Calculated properties

CH2N(CH2)NH2* on Ir(111) by RPBE//rev-vdW-DF2 (remark: the same calculation in rev-vdW-DF2 missed its lab check) → formation energy taking CH4(g), NH3(g) and H2(g) as reference states 3.74 eV
interstitial Cu in Si-rich a-SiN:H (13 at.% H), in the 0 charge state, mean over the most stable site of each cell by r2SCAN+rVV10 on r2SCAN geometries (remark: not checked against measurements; the glass is a bond-switching model; the guest binds to a flaw of the glass in some cells) → heat of solution relative to bulk Cu 1.74 eV, formation energy with μ_Cu set to the energy of an isolated Cu atom -2.40 eV
bare Mo(110) surface, surface Mo atom (bonded to 10 Mo, and to Sn of the adsorbate; level with the adsorbate-free surface's top heavy atom) beside reacted SnCl4 (split into Sn (on Mo) and 4 × Cl (on Mo)), coverage 0.89 × 10¹⁴ cm⁻² by r2SCAN on r2SCAN+rVV10 geometries (remark: other products may be lower) → atoms-in-molecules (AIM) charge on Mo in the ground state -0.05 e, Mo Bader charge (core-hole state, incl. hole charge) -0.51 e
CH3N(CH3)CH2CHN(CH2)CH2 surface species on a NiSi2(111) slab with silicon termination by optB88-vdW//rev-vdW-DF2 (remark: the same calculation in rev-vdW-DF2 missed its lab check) → formation energy taking CH4(g), NH3(g) and H2(g) as reference states 5.06 eV
Co(0001) with 1/4 ML of substitutional Ag in the topmost layer by RPBE (remark: the added element's arrangement is assumed) → E_d − E_F (outermost-layer Ag atoms) -4.03 eV
InGaZnO4 (IGZO) [P2/m, no. 10], antisite zinc on the gallium sublattice neighboring a nitrogen substitutional on oxygen, Ga and Zn ordered in rows, charge +1, spin 1/2, on the O site with 2 Ga and 2 Zn at a mean 1.99 Å, about Cs symmetry, nucleus: In with 5 O at 2.10 to 2.17 Å, 4.1 Å from the atom with the most spin, mean of 2 alike by DD-PBE0 on HSE06 geometries (remark: this charge is never the stable one; the isotropic part lacks core polarization) → ¹¹⁵In isotropic hyperfine constant -6.53 MHz, anisotropic ¹¹⁵In hyperfine interaction constant b (A∥ = a + 2b) 0.65 MHz
amorphous SiO2 surface with 4.1 OH groups per square nanometer, reaction O-H* + AlMe3 → O-AlMe2* + CH4 (first ligand exchange), A_cell = 1.45 nm² by HSE06-D3(BJ)//r2SCAN+rVV10 with a CCSD(T) cluster correction (remark: r2SCAN+rVV10 missed its lab check on barriers; one patch of a glass that a learned potential made) → E(TS) − E(adsorbed reactants) 0.36 eV, transition-state energy relative to the separated reactants -0.77 eV, reverse activation energy relative to the adsorbed products 1.83 eV
Br on Se's site in free-standing monolayer 1T-ZrSe2 by HSE (remark: a shallow level, mostly set by the cell's size; depends on the cell's size; such values missed their lab check) → charge-state transition level (+/0) referenced to the VBM 1.01 eV, charge-state transition level (+/0) under the CBM 0.20 eV, absolute (+1/0) transition level (vacuum level = 0) -5.17 eV
conversion of surface-bound cyclo[CCCH2CH2CCHCH2CH] to cyclo[CCCH2CH2CCCH2CH] by O adatoms, with OH* as co-product, on Ru(0001) by RPBE//rev-vdW-DF2 → activation barrier with respect to the separately adsorbed reactants 1.40 eV
free-standing (001) slab of monoclinic (P21/c) Hf0.5Zr0.5O2 with 4 cation layers, clean slab, Hf planes alternating with Zr planes, in-plane lattice optimized, areas referred to the as-cut slab by r2SCAN+rVV10 (remark: this method missed its lab check; the film left that phase as it relaxed, and what it became depends on the search) → interlayer relaxation between cation layers 1 and 2 relative to the bulk (numbered from the surface, averaged over both faces) -6.7 %, interlayer relaxation between cation layers 2 and 3 relative to the bulk (numbered from the surface, averaged over both faces) 10.6 %
vapor-phase elimination of atomic Cl from ZrCl4(AsH3) to give ZrCl3(AsH3) by ωB97M-V//ωB97X-D3(BJ) (remark: not checked against measurements) → bond dissociation energy (BDE) at 0 K 4.70 eV
rutile TiO2 [P42/mnm], interstitial H next to interstitial H, charge +1, spin 1/2, about C1 symmetry, nucleus: O with 3 Ti at 1.85 to 2.04 Å, 2.04 Å from the atom with the most spin by r2SCAN on HSE06 geometries (remark: this charge is never the stable one; the sign means little, as η is near 1) → eQV_zz/h at the ¹⁷O nucleus -1.27 MHz
bare buckled-dimer Si(100)-p(2×2) surface, band of the rock of CH3 bonded to Si (mixed with the antisymmetric Si-C stretch of CH3 bonded to Si; the 2nd highest in wavenumber of 3 such; 2 modes per cell) at the reacting site after the step SiMe3(NMe2) → SiMe3* + NMe2*, 1.2 nm² per periodic cell by rev-vdW-DF2 (remark: the product may have lower forms) → intensity-weighted ⟨ν̃_harm⟩ 725 cm-1
perovskite phase of SrHfO3, (111) layer, -2% equibiaxial strain, P21/c monodomain, pc axes a ≤ b ≤ c, constant-strain conditions at 0 K by r2SCAN+rVV10 with PBEsol's Born charges and ε∞ (remark: not checked against measurements) → large-signal out-of-plane permittivity over ±1 MV/cm 27.7, out-of-plane induced polarization at 1 MV/cm 2.36 μC/cm², out-of-plane W_st at 1 MV/cm 1.19 J/cm³
CH3C(C)CH* dissociation into CH3CCH* and C* on the Al/Sc-terminated Al3Sc(111) surface by optB88-vdW//rev-vdW-DF2 (remark: not checked against measurements; an adsorbed atom has sunk below the surface) → ΔE_r (each adsorbed species calculated separately) -0.14 eV
loss of one Cl atom from adsorbed SiCl(CH3)2 to the Cu(111) surface, leaving Si(CH3)2* and Cl* by r2SCAN+rVV10//rev-vdW-DF2 (remark: not checked against measurements) → ΔE_r (each adsorbed species calculated separately) 0.01 eV
clean platinum (111) surface, ordered monolayer of the thiol C12H10S (R-SH → RS* + ½ H2, R = biphenyl-4-yl), coverage 4.28 molecules nm⁻², 2 per surface cell by rev-vdW-DF2 (remark: this kind of calculation missed its lab check; such tilts were far too large) → mean θ_tilt (tail axis to surface normal) 33 deg
CoSi2 (cobalt disilicide) [Fm-3m, no. 225], magnesium interstitial defect by RPBE + defect scattering theory (remark: not checked against measurements; may not be converged with the cell's size) → residual resistivity increase per at.% of defects, dilute limit 2.12 μΩ cm per at.%
gas-phase dissociative electron attachment e⁻ + GeMe3I → GeMe3 + I⁻ by PBE0-D3(BJ)//ωB97X-D3(BJ) (remark: not checked against measurements) → thermochemical threshold at 0 K 0.23 eV
one B-for-Al substitution 1.1 Å deep in Al3Ta(110) with Al termination by r2SCAN+rVV10 on rescaled rev-vdW-DF2 geometries (remark: the same calculation in rev-vdW-DF2 missed its lab check on pure metals) → substitution energy of B for Al (B referenced to gas-phase BH3 minus 3/2 H2, Al to solid Al) 1.17 eV, ΔE_seg (this site minus the equivalent site at 4.0 Å depth) 0.65 eV
reaction of the OH⁻ anion with B(OH)2–NHSiH3 (model compound for SiBN) that cleaves the B–N linkage in water, 3 additional explicit water molecules, 1 M etchant, associative mechanism by ωB97M-V/SMD//B3LYP-D4 (remark: this method missed its lab check) → G(product complex) − G(separated reactants) at 25 °C -19.2 kJ/mol
the reaction RuF5* + SiI3* → RuF4* + SiFI3* on Ru/Si-terminated CsCl-type RuSi(110) by rev-vdW-DF2 (remark: this method missed its lab check; only an estimate, as no saddle converged; further bonds break past the saddle) → activation barrier with respect to the separately adsorbed reactants 0.51 eV
borophosphosilicate glass (BPSG) with 3 B and 2 P atoms per 14 Si atoms (Si28B6P4O75 cell), reaction P=O + H2O → P(OH)-OH of one molecule with one P=O bond, at one 1.45 Å bond picked for a low transition state, with the attacked P bonded to 4 O, and the double bond's O to 1 P, with the molecule beside it, before it reacts by r2SCAN+rVV10 (remark: the glass is a bond-switching model; other bonds change too) → distance from the attacked P to the double bond's O 1.47 Å, P–O_mol distance at the attacked P 3.02 Å, distance between the O of the molecule and the transferred H 1.02 Å, distance from the double bond's O to the transferred H 1.50 Å
third intermediate in the aqueous cleavage of the Ge-O bond of Ge(OH)F2-OGe(OH)3 (a cluster model of GeO2) by HF2⁻, 3 further explicit waters, etchant at 1 mol/L, associative path; at this point: adduct by ωB97M-V/SMD//B3LYP-D4 → WBI(Ge–O_leaving) 0.39, IAO atomic charge at the Ge centre 1.84 e, IAO charge on the leaving O -0.79 e